First-principles data

Crystal	Space group	System	Method	Volume [Å^3/atom]
RbY2TlS4	P-6m2	-	DFT-PBEsol	25.7
Be2TeO	Cm	-	DFT-PBEsol	16.3
K2BaMoWO8	R3m	-	WC	16.8
Mg2ScSn	P4/mmm	under 2 GPa	LAK	21.5